| formula | space group | case | method | remark | isotropic ⁸⁷Sr hyperfine coupling a [MHz] | axial ⁸⁷Sr hyperfine coupling b (A∥ = a + 2b) [MHz] |
|---|---|---|---|---|---|---|
| tetragonal SrTiO3 | I4/mcm | Na on Sr's site next to Na on Sr's site, charge -1, spin 1/2, about C1 symmetry, nucleus: Sr with 12 O at 2.63 to 2.92 Å, 2.92 Å from the atom with the most spin | PBEsol on HSE06 geometries | this charge is never the stable one; some of the distortion may be the host's own; the isotropic part lacks core polarization | 1.93 | -0.06 |
| HfZrO4 | Pc | Sr on Hf's site next to Ti on Hf's site, polar orthorhombic phase, Hf and Zr in alternate (001) planes, charge -1, spin 1/2, about C1 symmetry, nucleus: Sr with 8 O at 2.33 to 3.02 Å, part of the defect, 2.33 Å from the atom with the most spin | r2SCAN on HSE06 geometries | this charge is never the stable one; the isotropic part lacks core polarization | -24.5 | -6.82 |
| m-HfO2 | - | Sr–C defect pair (Sr_Hf–C_O), charge -1, spin 1/2, on the O site with 3 Hf at a mean 2.08 Å, about C1 symmetry, nucleus: Sr with 6 O at 2.27 to 2.48 Å, part of the defect, 2.86 Å from the atom with the most spin | PBEsol on HSE06 geometries | the isotropic part lacks core polarization | 1.41 | -0.26 |
| hexagonal La2O3 | P-3m1 | Sr on La's site next to interstitial H, charge -1, spin 1/2, about Cs symmetry, nucleus: Sr with 7 O at 2.44 to 2.87 Å and 1 H at 2.71 Å, part of the defect, 2.71 Å from the atom with the most spin | HSE06 hybrid DFT | this charge is never the stable one; the isotropic part lacks core polarization | 3.42 | -0.10 |